Computed values

Crystal & Symmetry & System & Functional & Remark & Result \\
\hline
intermetallic IrRuNi4Al6 & I4mm & - & HSE06 & - & formation energy per atom -0.84 eV/atom \\
intermetallic Ta8NbV5 & Pm & -3% uniaxial strain along [100] & r²SCAN & - & longest Nb bond length in the first coordination shell 2.881 Å; mean transverse strain ε_trans 1.329 % \\
cobalt silicide (Co5Si3) & Cmmm & on the lattice of Co5Ge3 & r²SCAN & - & magnetic moment 0.50 Bohr magnetons per atom \\
Y4CoTe3 & Cmmm & - & PBEsol & - & calculated bandgap 0.00 eV \\
C12H8O4S4 & C2221 & -1.2% biaxial strain in the (001) plane & rVV10 & - & calculated minimum direct band gap 1.492 eV \\
barium aluminum tin oxide (BaAl2SnO6) & P4/mmm & - & LAK & - & electronic density of states near the Fermi level (within about 0.2 eV) 0.114 states/eV per atom \\
lithium yttrium ruthenium oxide (LiY2RuO6) & C2/m & - & HSE06 & - & shortest O nearest-neighbour distance 1.932 Å; longest O bond length in the first coordination shell 2.251 Å \\
La2VNiO6 & R-3 & - & rMS-RPBEl & not the ground state & largest on-site spin moment 1.596 Bohr magnetons \\